First-principles data

We ran DFT (PBEsol) on Y2CoTiO6 [Fm-3m] (on the lattice of La2CoTiO6) and found that its mean NN distance is 2.078 Å and its mean distance between the yttrium site and the 12 closest atoms is 2.719 Å.
We ran DFT (PBEsol) on the gallium aluminum nitride Ga5Al3N8 [P3m1] (+1% uniaxial strain along [1-100], other dimensions held) and found that its mean NN distance is 1.922 Å, its distance from aluminum to the closest atom in its first coordination shell is 1.900 Å and its distance from Al to its farthest first-shell neighbor is 1.923 Å.
We ran rev-vdW-DF2 on the tin platinum selenide Sn3PtSe8 [P-3m1] (+2% biaxial strain in the (0001) plane, other dimensions held) and found that its mean NN distance is 2.720 Å, its distance from selenium to the closest atom in its first coordination shell is 2.574 Å and its distance from Se to its farthest first-shell neighbor is 2.774 Å.
When Mg3CdGe2Si2N8 [P1] (on the lattice of Mg3ZnGe2Si2N8) is calculated with r2SCAN meta-GGA, the mean NN distance is 1.840 Å and the mean distance between the cadmium site and the 4 closest atoms is 2.196 Å.
We ran PBE+D3(BJ) on Al4TeSe2S [P3m1] (on the lattice of Ga4TeSe2S) and found that its mean NN distance is 2.478 Å and its mean distance between the aluminum site and the 4 closest atoms is 2.501 Å.
We ran DFT (PBE) on SnHf2N4 [Imma] (on the lattice of SnGe2N4) and found that its mean NN distance is 2.001 Å and its mean first-shell distance ⟨R⟩ for the Hf site is 2.044 Å.
We ran DFT (PBE) on a 2D sheet of Cu3GeSe4 and found that its mean NN distance is 2.462 Å, its distance between the outermost atomic planes is 1.932 Å, its a is 6.685 Å and its mean distance between the copper site and the 4 closest atoms is 2.426 Å.
When TiMoSe2Te2 [P-6m2] (+1.6% biaxial strain in the (0001) plane, other dimensions held) is calculated with PBE+D3(BJ), the mean NN distance is 2.658 Å, the distance from titanium to the closest atom in its first coordination shell is 2.744 Å and the distance from Ti to its farthest first-shell neighbor is 2.744 Å.
We ran DFT (PBEsol) on AlGa2SbAs2 [P3m1] (+3% biaxial strain in the (10-10) plane, other dimensions held) and found that its mean NN distance is 2.531 Å, its distance from arsenic to the closest atom in its first coordination shell is 2.501 Å and its distance from As to its farthest first-shell neighbor is 2.556 Å.
When MnFe intermetallic [P4/nmm] (+1.5% biaxial strain in the (001) plane, other dimensions held) is calculated with DFT (PBEsol), the mean NN distance is 2.416 Å, the distance from iron to the closest atom in its first coordination shell is 2.434 Å and the distance from Fe to its farthest first-shell neighbor is 2.462 Å.
When CuPt-ordered GaAlAs2 (+3% uniaxial strain along [0001], other dimensions held) is calculated with DFT (PBE), the mean NN distance is 2.507 Å, the distance from arsenic to the closest atom in its first coordination shell is 2.501 Å and the distance from As to its farthest first-shell neighbor is 2.551 Å.
We ran DFT (PBE) on a 2D sheet of GeI2 (on the lattice of SnI2) and found that its mean NN distance is 3.098 Å, its distance between the outermost atomic planes is 3.240 Å and its mean distance between the germanium site and the 6 closest atoms is 3.098 Å.
When SnGeSi2O8 [Pmmm] (+1.5% uniaxial strain along [010], other dimensions held) is calculated with DFT (PBEsol), the mean NN distance is 1.844 Å, the distance from germanium to the closest atom in its first coordination shell is 1.916 Å and the distance from Ge to its farthest first-shell neighbor is 1.978 Å.
We ran DFT (PBE) on Ag2ClBr [R-3m] (+3% biaxial strain in the (0001) plane, other dimensions held) and found that its mean NN distance is 2.905 Å, its distance from chlorine to the closest atom in its first coordination shell is 2.890 Å and its distance from Cl to its farthest first-shell neighbor is 2.890 Å.
When MoSSe [P3m1] (+1.5% biaxial strain in the (0001) plane, other dimensions held) is calculated with PBE+D3(BJ), the mean NN distance is 2.465 Å, the distance from sulfur to the closest atom in its first coordination shell is 2.416 Å and the distance from S to its farthest first-shell neighbor is 2.427 Å.
When Sn3S5Se [P3m1] (-2.25% biaxial strain in the (0001) plane, other dimensions held) is calculated with PBE+D3(BJ), the mean NN distance is 2.577 Å, the distance from sulfur to the closest atom in its first coordination shell is 2.564 Å and the distance from S to its farthest first-shell neighbor is 2.569 Å.